According to scalar-relativistic ωB97M-V, an isolated B⁰–Rb⁰ atom pair (lowest-energy state found, classical scattering from the repulsive branch, as a function of c.m. collision energy) (remark: not checked against measurements) has a momentum transfer cross-section σmt at a collision energy of 100 eV of 2.56 Å², a momentum transfer cross-section σmt at a collision energy of 300 eV of 1.35 Å², a momentum transfer cross-section σmt at a collision energy of 1000 eV of 0.582 Å² and a momentum transfer cross-section σmt at a collision energy of 3000 eV of 0.236 Å².